Computed values

[r2SCAN+U] monoclinic CaV2O6 (C2/m, no. 12), temperature: 300: lattice thermal conductivity along the most conductive direction at 300 K (BTE, r2SCAN+U) = 6.85 W m-1 K-1, directionally averaged isotopically pure lattice thermal conductivity κ_lat at 300 K from the Boltzmann transport equation with r²SCAN+U = 4.19 W m-1 K-1, Γ_4ph/Γ_total of heat-carrying phonons at 300 K (r2SCAN+U, BTE) = 11.3 %, MFP above which phonons contribute half of κL at 300 K from the Boltzmann transport equation with r²SCAN+U = 4.0 nm, BTE-calculated LTC along the a axis at 300 K using r2SCAN+U = 2.55 W m-1 K-1, κ_lat,b (300 K, BTE, r²SCAN+U) = 6.85 W m-1 K-1